BaF22Nb2Xe5 (space group Fmmm) was studied in r²SCAN, where its electrons per atom (filled shells, F 2p) equals 5.5 and its band centre from the valence band top (filled shells, F 2p) equals -2.60 eV.
AgAsO4Pb (space group P-1) was studied in r²SCAN, where its mean Bader charge (Ag) equals 0.62 e, its mean Bader charge (Pb) equals 1.47 e, its mean Bader charge (As) equals 2.79 e and its mean Bader charge (O) equals -1.22 e.
AuNi2PtSc4 (space group R-3m) was studied in r²SCAN, where its mean interband ε2 from 800 to 2500 nm equals 22.
Within r²SCAN+rVV10, Ga2K3Sb2 (space group Immm) is found to have a mean Bader basin volume (K) of 24.1 Å³, a mean Bader basin volume (Ga) of 28.2 Å³ and a mean Bader basin volume (Sb) of 53.2 Å³.
Bi5CaY4 (space group Immm) was studied in r²SCAN+rVV10, where its interband ε2 (3 eV) equals 12 and its interband ε2 (5 eV) equals 8.4.
Cu3GeO4 (space group I-42m) was studied in r²SCAN+U, where its field gradient Vzz (Ge) equals 2.18 ×10²¹ V/m², its field gradient's asymmetry (Ge) equals 0.00, its quadrupole coupling size (Ge) equals 10.4 MHz, its highest NQR line (Ge) equals 1.73 MHz, its field gradient Vzz (O) equals 6.69 ×10²¹ V/m² and its field gradient's asymmetry (O) equals 0.65.
Within r²SCAN, Ga2MgPd5 (space group I4/mmm) is found to have a colour CIELAB (L*) of 85, a colour CIELAB (a*) of -3, a colour CIELAB (b*) of 6 and a colour CIELAB (C*) of 6.
Within r²SCAN + SOC, C10H8Br2Fe (space group P21) is found to have a valence spin splitting of 3 meV, a conduction spin splitting of 8 meV and a conduction spin splitting coefficient α of 0.07 eV Å.
Within r²SCAN, Heusler Pd2SnTi is found to have a reflectance (450 nm) of 44 %, a reflectance (550 nm) of 51 %, a reflectance (633 nm) of 44 % and a reflectance (650 nm) of 43 %.
Within r²SCAN, Cr2MnPt9 (space group P4/mmm) is found to have a net moment of 0.0 μB per atom.
Br6Hg2KRb (space group R3) was studied in r²SCAN+rVV10, where its nearest neighbours (Hg–Br) equals 2.77 Å, its nearest neighbours (K–Br) equals 3.29 Å and its nearest neighbours (Rb–Br) equals 3.37 Å.
BrCl6K2Mo (space group P1) was studied in HSE, where its calculated band gap equals 1.3 eV.